{"compound": "gas-phase reaction Co(tmeda)Cl2 + CH3 → Co(CH3N(CH2)CH2CH2N(CH3)CH3)Cl2 + CH4", "system": "tmeda: tetramethylethylenediamine", "method": "ωB97X-D3(BJ)", "remark": "spin-contaminated", "Co Hirshfeld charge (first product) [e]": 0.19}
{"compound": "gas-phase abstraction Co(EtCp)2 + H → Co(cyclo[C(CH2CH2)CHCHCHCH])(EtCp) + H2", "method": "ωB97X-D3(BJ)", "remark": "a species has a lower, rearranged form", "Co Hirshfeld charge (first product) [e]": 0.11}